Simulation summary

Crystal, System, Functional, Remark, 0 K thermochemical limit for the reaction [eV]
gas-phase dissociative electron attachment e⁻ + SiH3(dmp) → SiH3⁻ + dmp, dmp: 3-dimethylaminopropyl, ωB97M-V//ωB97X-D3(BJ), not checked against measurements, 2.28
gas-phase ion-pair formation e⁻ + Si(NMe2)2(OH) → Si(NMe2)2⁺ + OH⁻ + e⁻, -, B2GP-PLYP-D3(BJ)//ωB97X-D3(BJ), not checked against measurements, 9.10